At the PBEsol on rescaled r2SCAN geometries level, the Ta-O pair (Ta on Cu's site and interstitial O) in Cu in Fm-3m (108-site supercell) (remark: not checked against measurements) shows a binding energy of the lowest-energy configuration found (positive = attractive) of 0.993 eV.